Computed values

HSE03 predicts that a neutral oxygen interstitial defect in SrPdAg$_4$ in P$\bar{6}$m2, #187 (36-atom cell) (remark: doubtful) has an electronic density of states near the Fermi level (within about 0.4 eV) of 0.224 states/eV per atom.

r2SCAN+rVV10 predicts that a substitutional aluminum impurity at the germanium site (site 2 of 7) in SnGe$_6$ in Imm2, #44 (1 in 24) has an electronic density of states near the Fermi level (within about 0.4 eV) of 0.132 states/eV per atom.